With DFT-HSE06, we obtain for the (010) surface plane of titanium orthosilicate (TiSiO4) [#65] (15.9 Å thick layer) an electron affinity of 6.18 eV.

With HSE03, we obtain for the (010) surface plane of In2GaAs2Sb [#44] (6.5 Å thick layer) an electron affinity of 4.06 eV.

Calculations on a sheet of BN [Fmm2] (4 layers) with HSE06@PBE yield an electron affinity of 1.52 eV. As measured, BN (cubic, F-43m) has an electron affinity of -0.3 eV.

With DFT (LDA), we obtain for the (10-11) surface of corundum-type In2O3 [R-3c] (9.2 Å film) an electron affinity of 6.15 eV. Experiment gives In2O3 (Ia-3) an electron affinity of 4.5 eV.

With DFT-PBE, we obtain for the (110) surface plane of aluminum nitride (AlN) [#225] (4.3 Å thick layer) an electron affinity of 4.36 eV. As measured, AlN (phase not stated) has an electron affinity of 1.9 eV (clean surface, approximate).

With DFT-r2SCAN, we obtain for the (11-20) surface of Tl2VCS [P-6m2] (5.2 Å film) an electron affinity of 3.42 eV.

Calculations on a slab model of the (010) surface of lead carbonate (PbCO3) (approx. thickness 8 Å, S instead of the outermost O) with DFT-PBEsol yield an electron affinity of 3.42 eV.

Calculations on the (100) surface plane of Ge5Si [#44] (6.0 Å thick hydrogen-passivated film) with DFT (LDA) yield an electron affinity of 2.81 eV.